DFT results

DFT-HSE06 gives a Si dangling bond (backed by three C) near the interface of SiO2 on the polar faces of 4H-SiC (0.8 Å into the 4H-SiC from interface 1, the Si face, (0001), of 4H-SiC against SiO2, total charge 0, reaction: Si• + HCl → Si-Cl + H) (remark: one path at one site in one model; the released atom ends up bonded, not free; an end point may not be fully relaxed; not checked against measurements) a relative energy of the transition state (zero: separated neutral dangling bond and HCl gas molecule) of 2.27 eV, a final-state energy on the reaction path, measured from the unreacted neutral dangling bond and isolated HCl of -0.15 eV and a ΔE_rxn (separated reactants → separated products) of 1.70 eV.